DFT results

## Ta-doped 2H-MoTe₂ (P63/mmc) with 2% of Mo sites substituted (2.6×10²⁰ cm⁻³), bulk layered crystal, periodic array of neutral dopants, at the undoped r2SCAN+rVV10 lattice, site symmetry -6m2
r2SCAN+rVV10 results
remark: not checked against measurements
mean nearest-neighbor distance of Ta: 2.763 Å
displacement of Ta from the lattice site: 0.00 Å
mean nearest-neighbor distance of the replaced atom in the undoped host: 2.722 Å